Computed values

Formula  Symmetry  System  Method  Remark  Result
(110)-oriented orthorhombic ScTaGa2As2 surface  F222, No. 22  8.8 Å film  DFT-PBEsol  -  average nearest-neighbor distance 2.583 Å; film thickness t from the outermost nuclear positions 9.792 Å; shortest nearest-neighbor distance 2.442 Å
rhombohedral In2TeSe  R3m, No. 160  2D form, 2 layers  HSE06@PBE  doubtful  E_vac − E_VBM 5.4 eV
rhombohedral CdZnS2  R3m, No. 160  neutral sulfur monovacancy (next to 3 Cd and 1 Zn), 28-atom cell, from the pure elements  PET-MAD-S 1.6 (machine-learned potential)  -  E_form 2.2 eV
Ba2ZnPBi  Ima2  -  PBE0@PBE  -  computed E_gap 1.5 eV
trigonal InGa3Al2Sb6  P3m1, No. 156  neutral antimony monovacancy (next to 1 Al and 3 Ga), 36-atom cell, from the pure elements  PET-OMat-S (machine-learned potential)  -  E_form 2.7 eV
(010)-oriented orthorhombic CoNiGeSi surface  Pmn21, No. 31  5.3 Å film  DFT-PBEsol  -  average nearest-neighbor distance 2.294 Å; film thickness t from the outermost nuclear positions 4.545 Å; shortest nearest-neighbor distance 2.237 Å
(11-20)-oriented trigonal Mg2SSe surface  P3m1, No. 156  10.4 Å film  revTPSS  -  electron affinity 3.1 eV
Ge2CO2  I-4m2  sheet, 3 layers  PBE+D3(BJ)  -  cleavage energy 0.4 J m⁻²